First-principles data

* Ir(Me-amd)(CO)2/SiH4 process for thermal Ir ALD on Ir(111), doses: 10 Pa for 2 s then 100 Pa for 10 s, with 5 s purges, Me-amd: N,N'-dimethylacetamidinate: a mean-field microkinetic model on RPBE//rev-vdW-DF2 (worse than guessing on published processes) (remark: this model missed its lab check; the model has no sink for the precursor's carbon, so any that stays limits growth; unlimited, CVD-like growth from an endless supply of gas, with solid Si favoured) net areal density of Ir atoms added per cycle at 300 °C 0.20 atoms/nm²
* reaction 3/4 [AlH(CH3)2]2(g) + 1/2 [RhCl3]2(g) → Rh(s) + 3/2 Al(CH3)Cl2(g) + 3/2 CH4(g): ωB97M(2) with measured sublimation enthalpies (remark: the same calculation in ωB97M-V missed its lab check) 298 K reaction enthalpy -6.06 eV